Crystal  System  Functional  Remark  Depth of the projectile (at 1.2 fs) [Å]  Depth of the projectile (at 7.1 fs) [Å]  Depth of the projectile (at 13.1 fs) [Å]  Depth of the projectile (at 19.4 fs) [Å]  Depth of the projectile (at 26.3 fs) [Å]  Depth of the projectile (at 34.9 fs) [Å]
amorphous SiO2 with 4.1 Si-CH3 per nm²  one impact of a neutral 25 eV Ar atom, incident along the normal, on a line that passes 0.98 Å from H 1.2 Å above the top and 1.54 Å from H 1.4 Å above the top, slab at 0 K, depths below the host's highest atom, negative above it  r²SCAN molecular dynamics  one trajectory, not a mean; a learned potential made the glass  -3.99  -3.35  -2.70  -2.05  -1.44  -0.79